DFT results

| formula | case | method | remark | free-energy increase ΔG at 25 °C between the two states identified by ωB97M-V as setting the barrier [kJ mol⁻¹] |
|---|---|---|---|---|
| cleavage of the Sn–O bond in the tin-oxo resist model cluster Sn(CH₃)(OH)₂-OSn(OH)₂CH₃ by aqueous HBr | 3 extra explicit H2O, [preassociated etchant] = 1 M, via initial coordination of the entering group to the metal | B3LYP-D4/C-PCM | this method missed its lab check; rough, as its top isn't a saddle; the metal has fewer neighbors than in many solids, so may react far more easily than its film; the metal may hold too few waters; ωB97M-V's barriers on metals are below measured ones; forms with a further bridge, which can be much lower, were left out | 41.0 |
| aqueous cleavage of the Si-Si bond of SiF-Si at a corner of a ten-atom cage cut from silicon and capped with H, as on a (111) face (a cluster model of silicon) by F⁻ | 1 M etchant, 3 more waters treated explicitly, associative channel | B3LYP-D4/C-PCM | this method missed its lab check; rough, as its top isn't a saddle; B3LYP-D4 and ωB97M-V disagree, so the saddle may be misplaced | 103.4 |
| Si-O bond breaking by H2O in the water-solvated Si(OSiH₃)₂F-OSiH₃ cluster model of SiO₂ | neat H₂O, associative path, 3 added explicit H₂O | B3LYP-D4/C-PCM | this method missed its lab check | 72.8 |
| aqueous In-P scission with HF as the etching species (InCl₂(H₂O)-PH₂ cluster for InP) | 1 M etchant, 3 more waters treated explicitly, bond from the metal to the incoming group forms first | B3LYP-D4/C-PCM | this method missed its lab check; the metal has fewer neighbors than in many solids, so may react far more easily than its film; the metal may hold too few waters; ωB97M-V's barriers on metals are below measured ones | 51.2 |
| the aqueous cleavage of the Ge-S bond of Ge(OH)3-SGeH3 (a cluster model of sulfur-passivated germanium) by H2O2 (keeping its O-O bond) | 3 further explicit waters, etchant at 1 mol/L, associative path | B3LYP-D4/C-PCM | this method missed its lab check | 101.2 |
| aqueous In-As scission with HF as the etching species (In(OH)₂(H₂O)-AsH₂ cluster for InAs) | 1 M etchant, 3 more waters treated explicitly, bond from the metal to the incoming group forms first | B3LYP-D4/C-PCM | this method missed its lab check; the metal has fewer neighbors than in many solids, so may react far more easily than its film; the metal may hold too few waters; ωB97M-V's barriers on metals are below measured ones | 102.6 |
| Ge-Ge bond breaking by HF in aqueous germanium etching (cluster model GeH₂(OH)-GeH₃) | 1 M etchant, 3 more waters treated explicitly, associative channel | B3LYP-D4/C-PCM | this method missed its lab check; ωB97M-V's barriers for Ge and SiGe are far above those from measured etch rates | 149.2 |
| Si-O bond breaking by H2O in the water-solvated Si(OSiH₃)F₂-OSiH₃ cluster model of SiO₂ | neat H₂O, associative path, 3 added explicit H₂O | B3LYP-D4/C-PCM | this method missed its lab check | 48.9 |
| aqueous Ga-N scission with HF as the etching species (GaCl₂(H₂O)-NH₂ cluster for GaN) | 1 M etchant, 3 more waters treated explicitly, bond from the metal to the incoming group forms first | B3LYP-D4/C-PCM | this method missed its lab check; the metal has fewer neighbors than in many solids, so may react far more easily than its film; the metal may hold too few waters; ωB97M-V's barriers on metals are below measured ones | 46.6 |
| aqueous reaction Si(OH)₂F-NHSiH₃ + OH⁻ (Si–N scission, SiN_x cluster model) | 1 M etchant, 3 more waters treated explicitly, associative channel | B3LYP-D4/C-PCM | this method missed its lab check; ωB97M-V's Si-N barriers are far below those from measured etch rates | 61.7 |
| Si–H bond oxidation by peracetic acid (PAA) in water for the Si(GeH₃)F₂-H cluster model of SiGe | 3 additional explicit water molecules, 1 M etchant, stepwise oxidation | B3LYP-D4/C-PCM | this method missed its lab check | 59.0 |
| the aqueous oxidation of the Ge-Si bond of Ge(SiH3)(OH)2-SiH3 (a cluster model of SiGe) by H2O2 | 2 further explicit waters, etchant at 1 mol/L, multistep oxidation | B3LYP-D4/C-PCM | this method missed its lab check; ωB97M-V's barriers for Ge and SiGe are far above those from measured etch rates | 68.0 |
| hydrolytic cleavage of Si–H by liquid water in the Si(GeH₃)₂(SiH₃)–H cluster representing SiGe | neat H₂O, associative path, 3 added explicit H₂O | B3LYP-D4/C-PCM | this method missed its lab check | 151.3 |
| aqueous cleavage of the Si-H bond of SiH(SiH3)2-H (a cluster model of silicon) by water (helped by ethylenediamine) | 1 M etchant, 3 more waters treated explicitly, associative channel | B3LYP-D4/C-PCM | this method missed its lab check | 87.8 |
| breaking of the Si-O bond in a cluster model of SiO₂, Si(OH)F₂-OSiH₃, on reaction with HF₂⁻ in the aqueous phase | 1 M etchant, 6 more waters treated explicitly, associative channel | B3LYP-D4/C-PCM | this method missed its lab check | 30.8 |
| aqueous Si-N scission with HF as the etching species (Si(NH₂)₃-N(CH₃)SiH₃ cluster for SiCN) | 1 M etchant, 3 more waters treated explicitly, associative channel | B3LYP-D4/C-PCM | this method missed its lab check; probably overstates the barrier, as another protonated group would leave first; ωB97M-V's Si-N barriers are far below those from measured etch rates | 44.0 |
| aqueous cleavage of the Si-N bond of Si(OH)3-NHSiH3 (a cluster model of silicon nitride) by water (helped by NH4⁺) | 1 M etchant, 3 more waters treated explicitly, associative channel | B3LYP-D4/C-PCM | this method missed its lab check; ωB97M-V's Si-N barriers are far below those from measured etch rates | 74.3 |
| aqueous cleavage of the Ge-N bond of Ge(OH)3-NHGeH3 (a cluster model of germanium oxynitride) by acid hydrolysis with H3O⁺ | 1 M etchant, 3 more waters treated explicitly, associative channel | B3LYP-D4/C-PCM | this method missed its lab check | 44.1 |
| aqueous cleavage of the Ge-O bond of Ge(GeH3)3-OGeH3 (a cluster model of germanium's native oxide) by OH⁻ | 1 M etchant, 3 more waters treated explicitly, associative channel | B3LYP-D4/C-PCM | this method missed its lab check; rough, as its top isn't a saddle | 45.5 |
| the aqueous cleavage of the Si-Si bond of SiH2-SiH2 in the ring SiH2(SiH2)4 (a cluster model of amorphous silicon) by HF2⁻ | 3 further explicit waters, etchant at 1 mol/L, associative path | B3LYP-D4/C-PCM | this method missed its lab check; rough, as its top isn't a saddle | 105.2 |
| OH⁻-mediated Si–O bond scission in [Si(OH)₃–OB(OH)₃]⁻ (borosilicate glass cluster model) in water | 1 M etchant, 3 more waters treated explicitly, associative channel | B3LYP-D4/C-PCM | this method missed its lab check; continuum solvation is poor at so high a charge | 80.2 |
| aqueous cleavage of the Si-O bond of Si(CH3)3-OSiH3 (a cluster model of a low-k organosilicate) by NH2OH (by its O) | 1 M etchant, 3 more waters treated explicitly, associative channel | B3LYP-D4/C-PCM | this method missed its lab check | 121.8 |
| the aqueous oxidation of the Si-Ge bond of Si(GeH3)(OH)2-GeH3 (a cluster model of SiGe) by H2O2 with HCl | 3 further explicit waters, etchant at 1 mol/L, its parts already together, multistep oxidation | B3LYP-D4/C-PCM | this method missed its lab check; ωB97M-V's barriers for Ge and SiGe are far above those from measured etch rates | 76.3 |
| cleavage of the Si–Si bond in the Si cluster model SiH₂(OH)-SiF₃ by aqueous HF₂⁻ | 1 M etchant, 3 more waters treated explicitly, associative channel | B3LYP-D4/C-PCM | this method missed its lab check | 25.3 |